Relaxed structures from a DFT study of an Al vacancy near the interface of pseudomorphic Al0.25Ga0.75N on GaN(0001)

They can include metastable forms and reference structures, such as a clean host or a free molecule. Learned potentials proposed many of the starting structures, and made any amorphous part.

A periodic cell (Al19Ga140N160, charge -1, net moment 2 μB), relaxed in r2SCAN:
319
Lattice="12.7344 0 0 0 11.0283 0 0 0 25.7721" pbc="T T T"
N 3.181 1.838 0.669
N 6.365 1.839 0.714
N 9.55 1.839 0.671
N 12.733 1.841 0.716
N 1.587 4.594 0.714
N 4.775 4.593 0.712
N 7.956 4.593 0.715
N 11.143 4.595 0.715
N 3.181 7.354 0.712
N 6.366 7.352 0.653
N 9.55 7.355 0.715
N 12.732 7.353 0.671
N 1.591 10.108 0.716
N 4.771 10.109 0.712
N 7.96 10.109 0.713
N 11.14 10.109 0.717
Ga 1.595 0.922 1.336
Ga 4.768 0.921 1.334
Ga 7.962 0.922 1.335
Ga 11.136 0.923 1.337
Ga 3.181 3.67 1.334
Ga 6.364 3.676 1.345
Ga 9.549 3.671 1.336
Ga 12.733 3.677 1.348
Ga 1.586 6.436 1.335
Ga 4.78 6.437 1.327
Ga 7.949 6.438 1.329
Ga 11.146 6.436 1.337
Ga 3.182 9.19 1.345
Ga 6.365 9.182 1.327
Ga 9.549 9.191 1.347
Ga 12.733 9.185 1.337
N 1.592 0.92 3.294
N 4.772 0.92 3.292
N 7.959 0.92 3.293
N 11.139 0.92 3.295
N 3.182 3.674 3.292
N 6.365 3.676 3.3
N 9.549 3.674 3.294
N 12.732 3.676 3.302
N 1.588 6.434 3.293
N 4.776 6.435 3.288
N 7.955 6.435 3.289
N 11.143 6.434 3.294
N 3.182 9.19 3.299
N 6.365 9.187 3.288
N 9.549 9.19 3.301
N 12.732 9.188 3.295
Ga 3.182 1.838 3.932
Ga 6.365 1.837 3.928
Ga 9.549 1.838 3.933
Ga 12.733 1.837 3.93
Ga 1.591 4.596 3.929
Ga 4.773 4.596 3.927
Ga 7.957 4.596 3.928
Ga 11.14 4.596 3.93
Ga 3.183 7.351 3.927
Ga 6.365 7.352 3.93
Ga 9.548 7.351 3.928
Ga 12.733 7.352 3.933
Ga 1.59 10.11 3.929
Ga 4.775 10.109 3.927
Ga 7.955 10.109 3.927
Ga 11.142 10.11 3.93
N 3.182 1.838 5.886
N 6.366 1.838 5.884
N 9.549 1.838 5.887
N 12.733 1.838 5.886
N 1.591 4.595 5.885
N 4.774 4.595 5.883
N 7.958 4.595 5.883
N 11.141 4.595 5.886
N 3.182 7.351 5.883
N 6.366 7.352 5.884
N 9.549 7.352 5.884
N 12.733 7.352 5.887
N 1.59 10.109 5.885
N 4.774 10.109 5.883
N 7.957 10.109 5.883
N 11.141 10.109 5.886
Ga 1.59 0.919 6.524
Ga 4.774 0.918 6.522
Ga 7.957 0.918 6.523
Ga 11.141 0.919 6.524
Ga 3.182 3.676 6.523
Ga 6.365 3.676 6.522
Ga 9.549 3.677 6.524
Ga 12.733 3.676 6.524
Ga 1.591 6.433 6.523
Ga 4.774 6.433 6.522
Ga 7.957 6.433 6.523
Ga 11.14 6.433 6.524
Ga -0.001 9.191 6.524
Ga 3.183 9.19 6.522
Ga 6.365 9.19 6.522
Ga 9.549 9.19 6.523
N 1.59 0.919 8.476
N 4.774 0.918 8.474
N 7.957 0.918 8.475
N 11.142 0.919 8.476
N 3.182 3.676 8.475
N 6.366 3.676 8.477
N 9.549 3.676 8.476
N 12.733 3.676 8.479
N 1.591 6.433 8.475
N 4.774 6.433 8.474
N 7.958 6.433 8.475
N 11.141 6.433 8.476
N -0.001 9.19 8.476
N 3.182 9.19 8.477
N 6.366 9.19 8.474
N 9.549 9.19 8.478
Ga -0.001 1.837 9.119
Ga 3.183 1.838 9.116
Ga 6.366 1.836 9.117
Ga 9.549 1.838 9.116
Ga 1.592 4.595 9.118
Ga 4.773 4.596 9.117
Ga 7.958 4.596 9.118
Ga 11.14 4.595 9.118
Ga -0.001 7.352 9.116
Ga 3.183 7.35 9.117
Ga 6.366 7.352 9.115
Ga 9.549 7.35 9.118
Ga 1.59 10.11 9.118
Ga 4.776 10.109 9.117
Ga 7.956 10.11 9.117
Ga 11.143 10.11 9.117
N -0.001 1.836 11.071
N 3.183 1.837 11.064
N 6.366 1.834 11.067
N 9.55 1.838 11.064
N 1.593 4.596 11.069
N 4.772 4.596 11.068
N 7.96 4.596 11.069
N 11.14 4.596 11.07
N 3.183 7.349 11.068
N 9.549 7.349 11.069
N -0.001 7.352 11.064
N 6.366 7.352 11.062
N 1.588 10.111 11.069
N 4.777 10.11 11.067
N 7.955 10.11 11.068
N 11.145 10.111 11.069
Ga 1.593 0.919 11.716
Ga 4.773 0.918 11.716
Ga 7.958 0.919 11.715
Ga 11.14 0.92 11.716
Ga 0 3.676 11.706
Ga 3.183 3.674 11.716
Ga 6.365 3.674 11.703
Ga 9.55 3.674 11.715
Ga 1.59 6.434 11.716
Ga 4.776 6.433 11.716
Ga 7.954 6.434 11.716
Ga 11.143 6.434 11.715
Ga 0 9.188 11.715
Ga 3.183 9.189 11.703
Ga 6.366 9.187 11.716
Ga 9.549 9.191 11.702
N -0.001 3.677 13.648
N 6.365 3.672 13.641
N 3.182 9.189 13.641
N 9.551 9.191 13.64
N 1.622 0.936 13.67
N 4.743 0.935 13.667
N 7.989 0.937 13.667
N 11.111 0.937 13.67
N 3.181 3.639 13.668
N 9.551 3.64 13.668
N 1.56 6.45 13.668
N 4.806 6.45 13.666
N 7.925 6.451 13.67
N 11.174 6.451 13.668
N -0.001 9.154 13.669
N 6.366 9.153 13.666
Ga 0.001 1.839 14.294
Al 3.185 1.837 14.282
Ga 6.365 1.835 14.298
Al 9.548 1.837 14.28
Ga 1.593 4.596 14.298
Ga 4.775 4.595 14.299
Ga 7.954 4.591 14.29
Ga 11.141 4.596 14.295
Al 0.001 7.352 14.281
Ga 3.186 7.352 14.299
Al 6.361 7.354 14.288
Ga 9.55 7.355 14.289
Ga 1.595 10.107 14.295
Ga 4.775 10.106 14.3
Ga 7.957 10.107 14.298
Ga 11.141 10.108 14.293
N 3.182 1.835 16.169
N 9.551 1.84 16.169
N 0 1.877 16.246
N 6.367 1.865 16.247
N 1.561 4.579 16.247
N 4.809 4.567 16.235
N 7.922 4.571 16.236
N 11.171 4.58 16.247
N -0.001 7.353 16.169
N 3.182 7.392 16.236
N 6.361 7.353 16.174
N 9.552 7.394 16.235
N 1.621 10.091 16.245
N 4.739 10.086 16.237
N 7.998 10.09 16.234
N 11.114 10.094 16.245
Al 6.36 3.67 16.848
Ga 7.931 6.447 16.834
Al 9.547 9.194 16.847
Ga 1.6 0.922 16.854
Ga 4.767 0.909 16.864
Ga 7.964 0.913 16.862
Ga 11.135 0.926 16.852
Al 0 3.681 16.851
Ga 3.189 3.669 16.863
Ga 9.544 3.671 16.854
Ga 1.595 6.442 16.863
Ga 4.788 6.436 16.912
Ga 11.145 6.443 16.853
Ga 0.001 9.182 16.853
Al 3.188 9.185 16.851
Ga 6.368 9.173 16.912
N 6.357 3.66 18.739
N 12.728 3.679 18.741
N 8.156 6.318 18.735
N 3.177 9.19 18.74
N 9.562 9.206 18.739
N 1.612 0.927 18.81
N 11.115 0.942 18.809
N 4.72 0.952 18.813
N 8.015 0.972 18.812
N 3.152 3.603 18.811
N 9.562 3.635 18.81
N 4.651 6.34 18.779
N 1.529 6.457 18.812
N 11.184 6.46 18.81
N 12.732 9.156 18.81
N 6.385 9.337 18.78
Ga 0.002 1.849 19.41
Al 3.169 1.828 19.413
Ga 6.359 1.827 19.402
Al 9.56 1.843 19.413
Ga 7.931 4.549 19.424
Ga 1.59 4.601 19.402
Ga 4.764 4.59 19.404
Ga 11.146 4.602 19.408
Ga 3.209 7.348 19.404
Al 0.001 7.359 19.413
Ga 9.571 7.397 19.426
Ga 1.603 10.097 19.41
Ga 4.788 10.085 19.404
Ga 7.954 10.114 19.407
Ga 11.141 10.114 19.412
N 3.172 1.833 21.308
N 9.558 1.842 21.306
N 12.73 7.357 21.306
N 6.365 1.873 21.372
N 12.733 1.878 21.374
N 1.554 4.578 21.371
N 4.798 4.555 21.377
N 7.925 4.562 21.377
N 11.174 4.581 21.373
N 3.168 7.393 21.376
N 9.56 7.399 21.378
N 1.621 10.089 21.376
N 4.731 10.098 21.376
N 8.005 10.105 21.378
N 11.111 10.093 21.375
N 6.369 7.35 21.548
Ga 4.746 6.414 21.938
Ga 6.367 9.223 21.939
Ga 1.594 0.919 21.973
Ga 4.763 0.923 21.966
Ga 7.967 0.93 21.969
Ga 11.138 0.924 21.974
Al -0.001 3.679 21.971
Ga 3.174 3.662 21.968
Al 6.357 3.671 21.974
Ga 9.555 3.666 21.974
Ga 1.581 6.439 21.967
Ga 7.984 6.417 21.958
Ga 11.154 6.439 21.975
Ga -0.001 9.185 21.974
Al 3.183 9.188 21.971
Al 9.549 9.199 21.978
N 1.622 0.938 23.935
N 4.737 0.942 23.933
N 7.994 0.944 23.934
N 11.107 0.939 23.935
N 3.176 3.633 23.934
N 9.552 3.636 23.934
N 6.365 3.675 23.871
N 12.731 3.676 23.869
N 4.798 6.446 23.928
N 7.935 6.446 23.934
N 1.551 6.453 23.932
N 11.178 6.454 23.935
N 3.18 9.191 23.871
N 6.367 9.162 23.929
N 9.552 9.192 23.874
N 12.732 9.15 23.936
Al 3.18 1.838 24.539
Ga 6.364 1.841 24.529
Al 9.55 1.839 24.541
Ga 12.733 1.843 24.531
Ga 1.585 4.594 24.528
Ga 4.774 4.591 24.525
Ga 7.954 4.589 24.53
Ga 11.145 4.594 24.531
Al -0.001 7.353 24.541
Ga 3.18 7.355 24.524
Al 6.364 7.353 24.511
Ga 9.552 7.358 24.532
Ga 1.594 10.107 24.531
Ga 4.769 10.109 24.524
Ga 7.961 10.111 24.526
Ga 11.139 10.108 24.533

A periodic cell (Al19Ga140N160, net moment 3 μB), relaxed in r2SCAN:
319
Lattice="12.7344 0 0 0 11.0283 0 0 0 25.7721" pbc="T T T"
N 3.182 1.837 0.671
N 6.366 1.839 0.717
N 9.55 1.837 0.671
N 12.733 1.84 0.716
N 1.588 4.594 0.716
N 4.775 4.593 0.715
N 7.956 4.593 0.715
N 11.143 4.594 0.716
N 3.182 7.354 0.716
N 6.366 7.352 0.656
N 9.55 7.354 0.715
N 12.733 7.352 0.672
N 1.591 10.108 0.718
N 4.772 10.108 0.716
N 7.96 10.108 0.715
N 11.14 10.108 0.717
Ga 1.595 0.922 1.342
Ga 4.769 0.921 1.341
Ga 7.963 0.921 1.341
Ga 11.136 0.922 1.342
Ga 3.182 3.67 1.341
Ga 9.55 3.67 1.341
Ga 1.585 6.435 1.341
Ga 4.781 6.437 1.335
Ga 7.95 6.437 1.335
Ga 11.146 6.435 1.341
Ga 6.366 9.181 1.335
Ga 12.733 9.184 1.342
Ga 6.366 3.676 1.351
Ga 12.733 3.676 1.353
Ga 3.182 9.19 1.352
Ga 9.549 9.19 1.352
N 1.592 0.92 3.297
N 4.772 0.919 3.296
N 7.959 0.919 3.296
N 11.139 0.92 3.296
N 3.182 3.674 3.296
N 6.366 3.676 3.302
N 9.549 3.674 3.296
N 12.733 3.676 3.304
N 1.588 6.434 3.296
N 4.776 6.434 3.292
N 7.955 6.434 3.292
N 11.143 6.434 3.296
N 3.182 9.19 3.303
N 6.366 9.187 3.292
N 9.549 9.19 3.303
N 12.733 9.188 3.297
Ga 3.182 1.838 3.937
Ga 6.366 1.837 3.933
Ga 9.549 1.838 3.937
Ga 12.733 1.837 3.934
Ga 1.591 4.595 3.933
Ga 4.773 4.596 3.932
Ga 7.958 4.596 3.932
Ga 11.14 4.595 3.933
Ga 3.183 7.35 3.932
Ga 6.366 7.352 3.935
Ga 9.549 7.35 3.932
Ga 12.733 7.351 3.937
Ga 1.59 10.109 3.933
Ga 4.776 10.108 3.932
Ga 7.956 10.108 3.932
Ga 11.142 10.109 3.933
N 3.182 1.838 5.89
N 6.366 1.837 5.887
N 9.55 1.838 5.889
N 12.733 1.837 5.888
N 1.591 4.595 5.888
N 4.774 4.595 5.887
N 7.958 4.595 5.887
N 11.141 4.595 5.888
N -0.001 7.352 5.89
N 3.183 7.351 5.887
N 6.366 7.352 5.888
N 9.549 7.351 5.887
N 1.59 10.109 5.888
N 4.775 10.109 5.887
N 7.957 10.109 5.887
N 11.141 10.109 5.888
Ga 1.59 0.918 6.525
Ga 4.774 0.918 6.524
Ga 7.957 0.918 6.524
Ga 11.142 0.918 6.525
Ga 3.182 3.676 6.524
Ga 6.366 3.676 6.524
Ga 9.549 3.676 6.524
Ga 12.733 3.676 6.525
Ga 1.591 6.432 6.524
Ga 4.774 6.432 6.524
Ga 7.958 6.432 6.524
Ga 11.141 6.432 6.524
Ga 3.182 9.19 6.524
Ga 6.366 9.19 6.524
Ga 9.549 9.19 6.524
Ga 12.733 9.19 6.524
N 1.59 0.919 8.478
N 4.774 0.918 8.477
N 7.957 0.918 8.477
N 11.142 0.919 8.478
N 3.182 3.676 8.478
N 6.366 3.676 8.48
N 9.549 3.676 8.478
N 12.733 3.676 8.481
N 1.59 6.432 8.478
N 4.774 6.432 8.478
N 7.958 6.432 8.478
N 11.141 6.432 8.478
N 3.182 9.19 8.48
N 6.366 9.19 8.478
N 9.549 9.19 8.48
N 12.733 9.19 8.478
Ga 3.182 1.837 9.113
Ga 6.366 1.836 9.114
Ga 9.55 1.837 9.113
Ga 12.733 1.836 9.117
Ga 1.591 4.595 9.116
Ga 4.773 4.595 9.116
Ga 7.959 4.595 9.115
Ga 11.14 4.595 9.116
Ga 3.182 7.35 9.115
Ga 6.366 7.352 9.113
Ga 9.55 7.35 9.115
Ga 12.733 7.352 9.113
Ga 1.589 10.11 9.115
Ga 4.775 10.109 9.115
Ga 7.956 10.109 9.115
Ga 11.143 10.11 9.115
N -0.001 1.835 11.072
N 3.182 1.837 11.066
N 6.366 1.834 11.069
N 9.55 1.837 11.066
N 1.592 4.596 11.071
N 4.771 4.596 11.071
N 7.96 4.596 11.071
N 11.139 4.596 11.071
N 3.182 7.349 11.07
N 9.55 7.349 11.07
N -0.001 7.352 11.066
N 6.366 7.351 11.066
N 1.587 10.111 11.07
N 4.777 10.11 11.07
N 7.955 10.11 11.07
N 11.144 10.111 11.07
Ga 1.592 0.92 11.711
Ga 4.772 0.92 11.709
Ga 7.959 0.92 11.709
Ga 11.14 0.92 11.711
Ga 3.181 3.673 11.71
Ga 6.366 3.674 11.697
Ga 9.55 3.673 11.71
Ga 12.733 3.676 11.7
Ga 1.588 6.433 11.71
Ga 4.775 6.433 11.709
Ga 7.956 6.433 11.709
Ga 11.143 6.433 11.71
Ga 3.181 9.19 11.696
Ga 6.366 9.188 11.709
Ga 9.55 9.19 11.696
Ga 12.733 9.188 11.71
N 6.366 3.672 13.642
N 12.733 3.677 13.648
N 3.18 9.191 13.641
N 9.551 9.191 13.641
N 1.621 0.937 13.67
N 4.743 0.937 13.668
N 7.989 0.937 13.668
N 11.111 0.937 13.67
N 3.181 3.639 13.669
N 9.55 3.639 13.668
N 7.927 6.45 13.669
N 1.558 6.45 13.668
N 4.805 6.45 13.669
N 11.173 6.45 13.668
N 6.366 9.154 13.668
N 12.733 9.154 13.669
Al 3.182 1.837 14.274
Ga 6.366 1.836 14.288
Al 9.55 1.838 14.274
Ga 12.733 1.839 14.287
Ga 1.591 4.595 14.288
Ga 4.775 4.591 14.282
Ga 7.957 4.591 14.282
Ga 11.141 4.595 14.288
Ga 3.18 7.354 14.282
Al 6.366 7.351 14.267
Ga 9.551 7.354 14.282
Al 12.733 7.352 14.274
Ga 1.59 10.109 14.287
Ga 4.771 10.109 14.282
Ga 7.961 10.109 14.282
Ga 11.141 10.109 14.286
N 3.182 1.837 16.168
N 9.55 1.838 16.168
N 6.366 1.868 16.245
N 12.733 1.876 16.244
N 1.561 4.579 16.245
N 4.808 4.572 16.235
N 7.923 4.571 16.235
N 11.171 4.579 16.245
N 3.181 7.392 16.234
N 6.366 7.351 16.168
N 9.551 7.392 16.234
N 12.733 7.353 16.168
N 1.62 10.093 16.243
N 4.738 10.089 16.234
N 7.994 10.089 16.234
N 11.111 10.093 16.243
Ga 1.596 0.924 16.847
Ga 4.766 0.917 16.849
Ga 7.965 0.917 16.849
Ga 11.135 0.924 16.847
Ga 3.185 3.669 16.849
Al 6.366 3.671 16.842
Ga 9.546 3.67 16.849
Al 12.733 3.679 16.845
Ga 1.587 6.439 16.849
Ga 4.787 6.439 16.835
Ga 7.945 6.439 16.837
Ga 11.145 6.44 16.849
Al 3.181 9.19 16.841
Ga 6.366 9.174 16.835
Al 9.55 9.19 16.841
Ga 12.733 9.183 16.847
N 6.366 3.661 18.737
N 12.733 3.678 18.737
N 4.604 6.333 18.74
N 8.124 6.334 18.741
N 3.171 9.195 18.736
N 9.559 9.195 18.736
N 6.365 9.386 18.74
N 1.617 0.937 18.806
N 4.729 0.947 18.807
N 8.002 0.948 18.807
N 11.114 0.937 18.806
N 3.171 3.625 18.806
N 9.56 3.626 18.806
N 1.544 6.455 18.806
N 11.187 6.455 18.806
N 12.732 9.154 18.806
Al 3.171 1.835 19.413
Ga 6.366 1.83 19.411
Al 9.56 1.836 19.413
Ga 12.733 1.849 19.411
Ga 1.585 4.596 19.409
Ga 4.786 4.557 19.427
Ga 7.944 4.559 19.427
Ga 11.146 4.596 19.409
Ga 3.161 7.38 19.428
Ga 9.568 7.38 19.428
Al 12.732 7.357 19.413
Ga 1.588 10.11 19.413
Ga 4.736 10.112 19.429
Ga 7.994 10.113 19.428
Ga 11.143 10.11 19.413
N 3.177 1.836 21.302
N 9.555 1.837 21.302
N 12.733 7.355 21.302
N 6.366 1.873 21.371
N 12.733 1.877 21.37
N 1.556 4.577 21.369
N 4.804 4.562 21.376
N 7.927 4.562 21.376
N 11.175 4.578 21.369
N 3.171 7.395 21.376
N 9.56 7.395 21.376
N 1.621 10.09 21.372
N 4.73 10.097 21.377
N 8.001 10.097 21.376
N 11.11 10.09 21.372
N 6.366 7.351 21.502
Ga 1.594 0.921 21.978
Ga 4.764 0.928 21.978
Ga 7.968 0.929 21.978
Ga 11.138 0.922 21.978
Ga 3.175 3.664 21.978
Al 6.366 3.671 21.983
Ga 9.556 3.664 21.977
Al 12.733 3.676 21.975
Ga 1.577 6.436 21.978
Ga 4.756 6.421 21.958
Ga 7.976 6.421 21.958
Ga 11.154 6.436 21.978
Al 3.178 9.191 21.985
Ga 6.366 9.211 21.958
Al 9.553 9.191 21.985
Ga 12.733 9.183 21.979
N 1.624 0.938 23.934
N 4.738 0.941 23.934
N 7.994 0.941 23.934
N 11.107 0.938 23.933
N 3.179 3.634 23.933
N 9.552 3.634 23.933
N 6.365 3.674 23.873
N 12.733 3.676 23.868
N 4.799 6.447 23.931
N 7.932 6.447 23.93
N 1.553 6.452 23.933
N 11.178 6.452 23.933
N 12.733 9.149 23.934
N 3.18 9.191 23.874
N 6.366 9.161 23.931
N 9.551 9.191 23.874
Al 3.18 1.837 24.546
Ga 6.366 1.841 24.538
Al 9.551 1.838 24.546
Ga 12.733 1.843 24.536
Ga 1.585 4.592 24.536
Ga 4.776 4.59 24.535
Ga 7.956 4.59 24.535
Ga 11.146 4.592 24.536
Ga 3.179 7.356 24.536
Al 6.366 7.352 24.521
Ga 9.552 7.356 24.536
Al 12.733 7.352 24.547
Ga 1.593 10.107 24.539
Ga 4.769 10.109 24.536
Ga 7.963 10.109 24.536
Ga 11.139 10.107 24.538

A periodic cell (Al19Ga140N160, charge +1, net moment 4 μB), relaxed in r2SCAN:
319
Lattice="12.7344 0 0 0 11.0283 0 0 0 25.7721" pbc="T T T"
N -0.001 1.84 0.716
N 3.182 1.837 0.672
N 6.366 1.839 0.719
N 9.55 1.837 0.672
N 1.589 4.594 0.717
N 4.776 4.593 0.719
N 7.957 4.593 0.719
N 11.143 4.594 0.717
N -0.001 7.352 0.672
N 3.182 7.354 0.719
N 6.366 7.352 0.663
N 9.55 7.354 0.719
N 1.592 10.108 0.718
N 4.772 10.108 0.719
N 7.96 10.108 0.719
N 11.14 10.108 0.718
Ga 1.595 0.922 1.347
Ga 4.768 0.923 1.349
Ga 7.964 0.923 1.349
Ga 11.137 0.922 1.347
Ga 3.18 3.669 1.348
Ga 9.551 3.669 1.348
Ga 1.584 6.435 1.348
Ga 4.78 6.436 1.345
Ga 7.952 6.436 1.345
Ga 11.148 6.435 1.348
Ga -0.001 9.184 1.348
Ga 6.366 9.182 1.345
Ga 6.366 3.675 1.36
Ga 12.733 3.675 1.358
Ga 3.181 9.19 1.36
Ga 9.551 9.19 1.36
N 1.592 0.919 3.298
N 4.772 0.919 3.299
N 7.96 0.919 3.299
N 11.139 0.919 3.298
N 3.182 3.673 3.298
N 6.366 3.676 3.306
N 9.55 3.673 3.298
N 12.733 3.676 3.305
N 1.589 6.434 3.298
N 4.777 6.434 3.296
N 7.955 6.434 3.296
N 11.143 6.434 3.298
N 3.182 9.19 3.306
N 6.366 9.187 3.297
N 9.549 9.19 3.306
N 12.733 9.187 3.299
Ga -0.001 1.837 3.937
Ga 3.182 1.837 3.941
Ga 6.366 1.836 3.938
Ga 9.55 1.837 3.941
Ga 1.591 4.595 3.938
Ga 4.773 4.595 3.937
Ga 7.959 4.595 3.937
Ga 11.141 4.595 3.938
Ga -0.001 7.352 3.941
Ga 3.183 7.35 3.937
Ga 6.366 7.351 3.941
Ga 9.549 7.35 3.937
Ga 1.59 10.109 3.938
Ga 4.775 10.109 3.937
Ga 7.957 10.109 3.937
Ga 11.142 10.109 3.938
N -0.001 1.837 5.89
N 3.183 1.837 5.892
N 6.366 1.837 5.891
N 9.55 1.838 5.892
N 1.591 4.595 5.89
N 4.774 4.595 5.89
N 7.958 4.595 5.89
N 11.141 4.595 5.89
N -0.001 7.351 5.892
N 3.183 7.351 5.89
N 6.366 7.352 5.892
N 9.549 7.351 5.89
N 1.591 10.109 5.89
N 4.775 10.108 5.89
N 7.957 10.108 5.89
N 11.142 10.109 5.89
Ga 1.59 0.918 6.526
Ga 4.774 0.918 6.526
Ga 7.958 0.918 6.526
Ga 11.142 0.918 6.526
Ga -0.001 3.675 6.526
Ga 3.182 3.676 6.526
Ga 6.366 3.676 6.526
Ga 9.55 3.676 6.526
Ga 1.591 6.432 6.526
Ga 4.774 6.432 6.527
Ga 7.958 6.432 6.527
Ga 11.141 6.432 6.526
Ga -0.001 9.19 6.526
Ga 3.182 9.189 6.526
Ga 6.366 9.19 6.527
Ga 9.55 9.189 6.526
N 1.59 0.918 8.48
N 4.774 0.918 8.48
N 7.958 0.918 8.48
N 11.142 0.918 8.479
N 3.182 3.676 8.48
N 6.366 3.676 8.483
N 9.549 3.676 8.48
N 12.733 3.675 8.482
N 1.591 6.432 8.48
N 4.774 6.432 8.481
N 7.958 6.433 8.481
N 11.141 6.432 8.48
N -0.001 9.19 8.479
N 3.182 9.189 8.483
N 6.366 9.189 8.481
N 9.549 9.189 8.483
Ga -0.001 1.836 9.114
Ga 3.182 1.837 9.111
Ga 6.366 1.836 9.112
Ga 9.55 1.837 9.111
Ga 1.591 4.595 9.114
Ga 4.773 4.595 9.114
Ga 7.959 4.595 9.114
Ga 11.141 4.595 9.114
Ga 3.182 7.35 9.114
Ga 9.55 7.35 9.114
Ga -0.001 7.352 9.111
Ga 6.366 7.351 9.113
Ga 1.589 10.11 9.113
Ga 4.775 10.109 9.114
Ga 7.957 10.109 9.114
Ga 11.143 10.11 9.113
N -0.001 1.835 11.072
N 3.182 1.837 11.066
N 6.366 1.834 11.07
N 9.55 1.837 11.066
N 1.592 4.595 11.071
N 4.771 4.596 11.073
N 7.961 4.596 11.073
N 11.14 4.595 11.071
N 3.183 7.348 11.073
N 9.55 7.348 11.073
N -0.001 7.352 11.065
N 6.366 7.351 11.07
N 1.587 10.111 11.07
N 4.777 10.11 11.073
N 7.955 10.11 11.073
N 11.145 10.111 11.07
Ga 1.591 0.919 11.705
Ga 4.772 0.921 11.703
Ga 7.96 0.921 11.703
Ga 11.141 0.919 11.705
Ga 3.18 3.673 11.703
Ga 6.366 3.674 11.69
Ga 9.552 3.673 11.703
Ga 12.733 3.675 11.695
Ga 1.587 6.432 11.703
Ga 4.775 6.433 11.704
Ga 7.957 6.433 11.704
Ga 11.145 6.432 11.703
Ga -0.001 9.188 11.705
Ga 3.18 9.191 11.69
Ga 6.366 9.188 11.704
Ga 9.552 9.191 11.69
N 6.366 3.671 13.64
N 12.733 3.676 13.645
N 3.179 9.191 13.64
N 9.553 9.191 13.64
N 1.62 0.936 13.668
N 4.742 0.938 13.666
N 7.99 0.939 13.666
N 11.111 0.936 13.668
N 3.179 3.639 13.666
N 9.552 3.639 13.666
N 1.558 6.449 13.666
N 4.805 6.45 13.674
N 7.927 6.45 13.674
N 11.174 6.449 13.666
N 6.366 9.154 13.674
N 12.733 9.154 13.668
Ga -0.001 1.838 14.28
Al 3.18 1.837 14.266
Ga 6.366 1.835 14.278
Al 9.552 1.837 14.265
Ga 1.589 4.594 14.279
Ga 4.773 4.586 14.268
Ga 7.959 4.586 14.268
Ga 11.143 4.594 14.278
Al -0.001 7.353 14.265
Ga 3.175 7.355 14.268
Al 6.366 7.351 14.257
Ga 9.557 7.355 14.268
Ga 1.588 10.11 14.278
Ga 4.767 10.112 14.268
Ga 7.965 10.112 14.268
Ga 11.144 10.11 14.278
N 3.18 1.837 16.163
N 9.552 1.837 16.163
N -0.001 1.875 16.24
N 6.366 1.868 16.242
N 1.56 4.578 16.241
N 4.807 4.567 16.229
N 7.925 4.567 16.229
N 11.172 4.578 16.241
N -0.001 7.353 16.163
N 3.177 7.393 16.229
N 6.366 7.351 16.181
N 9.555 7.393 16.229
N 1.62 10.092 16.24
N 4.735 10.092 16.229
N 7.997 10.093 16.229
N 11.112 10.092 16.24
Ga 1.593 0.922 16.839
Ga 4.764 0.923 16.836
Ga 7.968 0.923 16.835
Ga 11.139 0.922 16.839
Ga 3.179 3.666 16.836
Al 6.366 3.67 16.832
Ga 9.553 3.666 16.836
Al 12.733 3.676 16.837
Ga 1.582 6.437 16.836
Ga 4.773 6.431 16.792
Ga 7.959 6.431 16.792
Ga 11.15 6.437 16.835
Al 3.178 9.191 16.832
Ga 6.366 9.191 16.792
Al 9.554 9.191 16.831
Ga 12.733 9.184 16.838
N -0.001 3.676 18.732
N 6.366 3.666 18.733
N 4.548 6.301 18.715
N 8.184 6.3 18.714
N 3.173 9.194 18.732
N 9.558 9.194 18.732
N 6.365 9.453 18.715
N 1.618 0.936 18.801
N 11.114 0.936 18.801
N 4.73 0.954 18.8
N 8.002 0.955 18.8
N 3.167 3.624 18.798
N 9.565 3.625 18.798
N 11.191 6.45 18.798
N 1.541 6.45 18.798
N 12.733 9.152 18.801
Ga -0.001 1.847 19.409
Al 3.165 1.835 19.41
Ga 6.366 1.83 19.411
Al 9.567 1.834 19.41
Ga 4.777 4.525 19.433
Ga 7.955 4.525 19.433
Ga 1.579 4.592 19.409
Ga 11.153 4.591 19.409
Al -0.001 7.358 19.41
Ga 3.128 7.39 19.434
Ga 9.604 7.39 19.434
Ga 1.581 10.113 19.412
Ga 4.711 10.136 19.434
Ga 8.02 10.136 19.434
Ga 11.15 10.113 19.412
N 3.178 1.836 21.298
N 9.555 1.836 21.298
N -0.001 7.355 21.297
N -0.001 1.876 21.366
N 6.366 1.874 21.367
N 1.557 4.577 21.366
N 4.805 4.563 21.374
N 7.927 4.563 21.374
N 11.175 4.577 21.366
N 3.172 7.395 21.374
N 9.559 7.395 21.374
N 1.623 10.089 21.368
N 4.731 10.096 21.374
N 8 10.097 21.374
N 11.109 10.089 21.368
N 6.366 7.351 21.566
Ga 1.592 0.921 21.98
Ga 4.762 0.935 21.985
Ga 7.97 0.935 21.985
Ga 11.14 0.921 21.98
Ga 3.169 3.66 21.984
Al 6.366 3.67 21.991
Ga 9.563 3.66 21.984
Al 12.733 3.674 21.977
Ga 1.572 6.433 21.984
Ga 4.732 6.408 21.984
Ga 8 6.408 21.985
Ga 11.16 6.433 21.984
Al 3.175 9.193 21.992
Ga 6.366 9.238 21.985
Al 9.556 9.193 21.992
Ga 12.733 9.183 21.982
N 1.625 0.938 23.931
N 4.738 0.941 23.933
N 7.994 0.941 23.933
N 11.107 0.938 23.931
N 3.18 3.634 23.932
N 9.552 3.634 23.932
N 6.366 3.674 23.874
N 12.733 3.676 23.866
N 4.8 6.447 23.939
N 7.932 6.447 23.939
N 1.554 6.452 23.933
N 11.178 6.452 23.933
N 12.733 9.149 23.932
N 3.181 9.19 23.875
N 6.366 9.16 23.939
N 9.551 9.19 23.875
Ga -0.001 1.843 24.541
Ga 6.366 1.84 24.546
Ga 1.584 4.591 24.543
Ga 4.776 4.584 24.547
Ga 7.956 4.584 24.547
Ga 11.148 4.592 24.543
Ga 3.174 7.359 24.547
Al 6.366 7.351 24.539
Ga 9.558 7.359 24.547
Ga 1.591 10.108 24.544
Ga 4.763 10.112 24.548
Ga 7.968 10.112 24.548
Ga 11.141 10.108 24.544
Al 3.179 1.837 24.552
Al 9.553 1.837 24.551
Al -0.001 7.353 24.552
